First-principles data

crystal	symmetry	functional	formation energy [eV per atom]
AuPd₃	Pmmn	r²SCAN	0.0